DFT-LDA predicts that TiO<sub>2</sub> with a rutile-type crystal structure ((100) film strained 50% of the way to the lattice of SnO2, space group Pnn2, the ideal rutile cell's axes) (remark: the same calculation in PBEsol on the r2SCAN+rVV10 structure missed its lab check) has an optical permittivity along a of 7.20, an optical permittivity along b of 7.61 and an optical permittivity along c of 7.98.
r2SCAN meta-GGA gives an O atom (bonded to 3 In and 1 Zn; 3.45 Å from the defect) at an O vacancy (charge 0; the missing O was bonded to 1 In, 1 Ga and 2 Zn; nearest metals Ga at 1.5 Å, In at 2.0 Å, Zn at 2.1 Å, Zn at 2.8 Å and Zn at 2.9 Å) in amorphous In-Ga-Zn oxide (In:Ga:Zn = 5:1:6) (remark: such values missed their lab check; a learned potential made the glass) a quadrupole coupling C_Q of ¹⁷O of 2.49 MHz and a field-gradient asymmetry η of 0.36.
r²SCAN+rVV10//rev-vdW-DF2 predicts that CH<sub>2</sub>CHCH<sub>2</sub>* on the Si-terminated RhSi(011) surface (MnP structure type, axes b < a < c) (remark: the same calculation in rev-vdW-DF2 missed its lab check) has a formation energy (against CH4(g) and H2(g)) of 2.38 eV.
LAK gives Te2 Y1 [P4/nmm] (at the r2SCAN equilibrium geometry) (remark: without dispersion, so weakly bound layers or chains may lie too far apart) a ballistic conductance per area (across the (001) plane) of 0.0102 ×10¹⁵ S/m², a ballistic conductance per area (across the (100) plane) of 0.376 ×10¹⁵ S/m², a ballistic conductance per area (across the (110) plane) of 0.309 ×10¹⁵ S/m², a ballistic conductance per area (across the (101) plane) of 0.336 ×10¹⁵ S/m² and a ballistic conductance per area (across the (111) plane) of 0.292 ×10¹⁵ S/m².
transition-state theory on optB88-vdW//r²SCAN+rVV10 predicts that tricarbonyl(trimethylenemethane)ruthenium adsorbed on bare Mo(110) (1.12 nm² cell) (remark: not checked against measurements; the adsorbed molecule has a nearly broken bond) has a Arrhenius activation energy of molecular desorption (250 °C) of 5.00 eV, a log10 of the rate constant of molecular desorption in s⁻¹ (150 °C) of -39.4, a log10 of the rate constant of molecular desorption in s⁻¹ (250 °C) of -27.9, a log10 of the rate constant of molecular desorption in s⁻¹ (350 °C) of -20.2 and a log10 of the rate constant of molecular desorption in s⁻¹ (450 °C) of -14.7.
rev-vdW-DF2//r²SCAN+rVV10 predicts that bis(ethylcyclopentadienyl)ruthenium adsorbed on a full inhibitor layer of butylphosphonic acid (bound by BuPO3H2 + OH* → PC4H10O3* + H2O; 5.4 per nm²), less one molecule per cell, on amorphous Al<sub>2</sub>O<sub>3</sub> with 7.2 OH/nm² (cell footprint 1.11 nm²) (remark: not checked against measurements; one patch of a glass that a learned potential made; the reference layer relaxed to a lower form; the slab has a lower form) has a molecular adsorption energy (negative if bound) of -0.74 eV.
r2SCAN meta-GGA predicts that an O atom (bonded to 2 In and 1 Ga; to 3 In and 1 Ga without the defect; 2.48 Å from the defect) at an O vacancy (charge +2; the missing O was bonded to 3 In and 1 Ga; nearest metals In at 2.4 Å, In at 2.4 Å, In at 2.7 Å, Ga at 3.0 Å and Ga at 3.5 Å) in indium gallium oxide (amorphous, 3 In per 1 Ga) (remark: not checked against measurements; a learned potential made the glass; includes a lasting rearrangement of the glass; without the cell's charged background, about 0.2 eV higher per unit of positive charge; with the core hole its sign may differ) has an initial-state O 1s binding-energy shift (relative to its element's mean in the defect-free film) of -0.01 eV and an initial-state O 1s binding-energy shift (relative to the same atom without the defect) of -0.30 eV.
DFT (PBEsol) gives an (010)-oriented 180° domain boundary in polar orthorhombic ZrO<sub>2</sub>, space group Pca2_1 (tetragonal mode keeps its sign, polar-layer registry shifted by half a unit cell, lattice strain of -3% in a and 0% in b, normal to the polar direction) (remark: not checked against measurements) a wall energy of 214.2 mJ/m², a barrier for the whole wall to move one step (with oxygen staying in its cation tetrahedron) of 26.1 mJ/m² and a change in polarization across the wall (with oxygen staying in its cation tetrahedron) of 116.7 μC/cm².
HSE06 hybrid DFT gives N_2O≡Si dangling bond near the Si(001)/Si<sub>2</sub>N<sub>2</sub>O interface (3.4 Å into the amorphous Si2N2O from interface 2, total charge +1, reaction: Si-H + H on an anion → bare Si + H2) (remark: one path at one site in one model; the bonds that change differ from those named; not checked against measurements) a reverse barrier of 0.74 eV.
RPBE//rev-vdW-DF2 predicts that the reaction Si2* → 2 Si* on Al-terminated θ-CuAl2(001) (remark: not checked against measurements) has a reaction energy (each species adsorbed separately) of -0.64 eV.
ωB97M-V//ωB97X-D3(BJ) predicts that the gas-phase dissociation MgI(OH)⁺ → MgI⁺ + OH (remark: not checked against measurements) has a dissociation energy at 0 K of 2.55 eV.
HSE06 hybrid DFT gives an Au substitutional adjacent to H at an interstitial site in diamond cubic elemental silicon [Fd-3m] (charge +1, spin 1/2, about C1 symmetry, nucleus: Si with 4 Si at 2.35 to 2.36 Å, 3.78 Å from the atom with the most spin) a net spin on the atom (in its Voronoi cell) of 0.029 electrons, a net s spin on the atom (in its PAW sphere) of 0.002 electrons, a net p spin on the atom (in its PAW sphere) of 0.012 electrons and a net d spin on the atom (in its PAW sphere) of 0.001 electrons.
HSE06 hybrid DFT gives a Si vacancy near the interface of SiO2 on Si(001) (model 3) (4.8 Å into the Si from interface 2, at a site bonded to 4 Si) (remark: one site in one model; a nearby site is lower; a lower state of another sort isn't counted; the defect moves or rebonds away from this site; the carrier is trapped on other atoms nearby; not converged with the cell's size; this method missed its lab check) an effective correlation energy U (charge -1) of 0.80 eV.
HSE06 on r²SCAN geometries gives an O atom (bonded to 1 In, 1 Ga and 2 Zn; to 1 In, 1 Ga and 1 Zn without the defect; 3.66 Å from the defect) at interstitial H (charge -1; as H on metal; nearest metals Ga at 1.7 Å, Ga at 2.0 Å, Zn at 2.9 Å, Ga at 2.9 Å and Ga at 3.4 Å) in amorphous InGaZnO<sub>4</sub> with a low mass density of 5.53 g cm⁻³ (remark: such values missed their lab check; a learned potential made the glass; usually not the lowest form at this charge; includes a lasting rearrangement of the glass) a quadrupole coupling C_Q of ¹⁷O of -4.52 MHz.
LAK + Boltzmann transport with a constant mean free path gives Ba1 Ge2 Mg2 [I4/mmm] (at the r2SCAN equilibrium geometry) (remark: the same calculation in r2SCAN missed its lab check; the mean Hall coefficient's sign depends on the scattering that is assumed) an ordinary weak-field Hall coefficient at 295 K (negative if electron-like) (field along a) of 11.1 ×10⁻¹⁰ m³/C, an ordinary weak-field Hall coefficient at 295 K (negative if electron-like) (field along c) of -6.08 ×10⁻¹⁰ m³/C and an ordinary weak-field Hall coefficient at 295 K (negative if electron-like) (averaged over directions) of 5.35 ×10⁻¹⁰ m³/C.
r²SCAN on r²SCAN+rVV10 geometries predicts that an N atom (in C3H8HfN; bonded to 2 C and Hf) of the adsorbed product of the step O-H* + (O)2Hf(NEtMe)2* → (O)3Hf(NEtMe)* + HNEtMe (earlier: Hf(NEtMe)4 binds at O-H and loses NEtMe as HNEtMe, then the grafted group loses NEtMe as HNEtMe to another O-H) on amorphous SiO2 with 4.1 OH per nm² (coverage 0.69 per nm²) (remark: one small patch, and a learned potential made the glass; the surface is metastable, as it has a lower form; the product may have lower forms) has a Bader charge of N (ground state) of -1.28 e, a Bader charge of N (with the core hole, counting its charge) of -1.19 e and an adsorbate's gain of Bader electrons with the core hole (which overstates the charge transfer) of 0.22.